amorphous In-Zn oxide (In:Zn = 2:1), O atom (bonded to 2 In and 2 Zn; 2.55 Å from the defect) at an O vacancy (charge 0; the missing O was bonded to 4 In; nearest metals In at 1.4 Å, In at 2.0 Å, In at 2.4 Å, In at 2.8 Å and Zn at 3.7 Å)
functional: DFT-r2SCAN
remark: such values missed their lab check; a learned potential made the glass
¹⁷O NMR quadrupolar coupling parameter C_Q: 2.77 MHz
quadrupolar asymmetry parameter η$_{Q}$: 0.24

aqueous equilibrium [Ca(H$_{2}$O)$_{9}$]²⁺ + C$_{2}$H$_{4}$O$_{7}$P$_{2}$⁴⁻ ⇌ [Ca(C$_{2}$H$_{4}$O$_{7}$P$_{2}$)(H$_{2}$O)$_{5}$]²⁻ + 4 H$_{2}$O, ligand, in any protonation state: 1-hydroxyethane-1,1-diphosphonate
functional: r2SCAN-D4/SMD//B3LYP-D4 with no outer waters
remark: the same calculation in ωB97M-V/SMD missed its lab check; the method's mean absolute error on like measurements is 10.1 log units
lg K for complex formation at 25 °C: 25.4

HCO adsorbed on Ir(111) precovered with 1.9 hfac per nm², 1.61 nm² cell, hfac: hexafluoroacetylacetonate
functional: rev-vdW-DF2
d(C_ads–Ir_surf), shortest: 1.96 angstrom
d(O_ads–Ir_surf), shortest: 2.15 angstrom
length of the C–H bond in the adsorbed state: 1.11 angstrom
length of the C–O bond in the adsorbed state: 1.26 angstrom

wurtzite OZn [P6$_{3}$mc], vacancy-indium pair (VO–InZn), total magnetic moment 0 μB for q = +3 and 1 μB for q = +2, metastable configuration at q = +2
functional: DD-r2SCAN
remark: one charge is never the lowest (negative U); the pair isn't bound at some charges
(3+/2+) triple donor level above the valence band: 1.42 eV
(3+/2+) triple donor level below the conduction band: 1.93 eV

amorphous mixed oxide of indium, gallium and zinc in the atomic proportions 1:3:6, O atom (bonded to 1 In, 1 Ga and 1 Zn; to 1 In, 2 Ga and 1 Zn without the defect; 3.02 Å from the defect) at interstitial H (charge +1; as a hydroxyl; nearest metals Zn at 2.4 Å, Zn at 2.4 Å, Zn at 2.5 Å, Ga at 2.6 Å and Zn at 2.6 Å)
functional: HSE06 on r2SCAN geometries
remark: such values missed their lab check; a learned potential made the glass
¹⁷O NMR quadrupolar coupling parameter C_Q: 4.22 MHz

Au(100) + 17.8 F/nm² (adsorbed on the bare surface), reaction F(g) → F(surface), cell area 1.34 nm²
functional: RPBE//r2SCAN+rVV10
remark: r2SCAN+rVV10 missed its lab check; a rebuilt layer, which a real surface needn't reach
mean reaction energy between zero coverage and this coverage: -2.34 eV

Ru in place of one Al atom 2.9 Å below the Al-terminated NiAl(100) surface
functional: rev-vdW-DF2
remark: this method missed its lab check on pure metals; the clean slab may be magnetic
reaction energy ΔE for host + Ru(s) → Ru-substituted host + Al(s): 1.38 eV

layer of atomic N on the Si-terminated MnP-type RhSi(011) surface, cell axes b < a < c, 10.1 N per square nanometre
functional: RPBE on rescaled rev-vdW-DF2 geometries
remark: the same calculation in rev-vdW-DF2 missed its lab check on pure metals; metastable, as a structure with a displaced host atom lies over 1 eV lower
integral adsorption energy per N atom relative to gaseous NH$_{3}$ − 3/2 H$_{2}$, negative if exothermic: 1.73 eV

(Ba, Nb) co-doped monoclinic ZrO$_{2}$ (P21/c) with 6.25% Ba and 12.5% Nb on the cation sites, unstressed, disorder represented by a single Zr$_{26}$Nb$_{4}$Ba$_{2}$O$_{64}$ quasirandom cell
functional: r2SCAN+rVV10
average Born effective charge of Nb: 6.18 e
average Born effective charge of Zr: 5.38 e
average Born effective charge of Ba: 2.91 e
average Born effective charge of O: -2.66 e

Pd2Al3 [P-3m1], free-standing 0.74 nm diameter [10-10] nanowire, 20 atoms per repeat, as Al12Pd8, 300 K, current along the wire
functional: DFT-r2SCAN
remark: not checked against measurements; partly reconstructed from the ideal cut; a lower structure may have been missed
ballistic-limit conductance (chemical potential shift Δμ = -0.2 eV): 1.07 G₀
ballistic-limit conductance (chemical potential shift Δμ = -0.1 eV): 1.22 G₀
ballistic-limit conductance (chemical potential shift Δμ = +0.1 eV): 3.23 G₀
ballistic-limit conductance (chemical potential shift Δμ = +0.2 eV): 2.56 G₀

a free-standing (001) film of 6 cation layers cut from polar orthorhombic (Pca21) ZrO2, polar axis c, with 1 × (O²⁻ added on the positive face and O²⁻ taken off on the negative face) per 27 Å² cell, faces named by its polarization as cut
functional: one-shot HSE06 on r2SCAN+rVV10 orbitals and geometries
remark: not checked against measurements; the film left that phase as it relaxed, and what it became depends on the search; the k-mesh can miss a band edge
electron affinity of the positive polar surface: 2.92 eV

amorphous In-Ga oxide (In:Ga = 3:1), In atom (bonded to 6 O; 3.12 Å from the defect) at interstitial H (charge -1; as H on metal; nearest metals In at 1.8 Å, In at 1.9 Å, In at 3.0 Å, In at 3.1 Å and In at 3.1 Å)
functional: LAK on r2SCAN geometries
remark: such values missed their lab check, which had only other elements; a learned potential made the glass; usually not the lowest form at this charge
quadrupole coupling constant C_Q of ¹¹⁵In: -165 MHz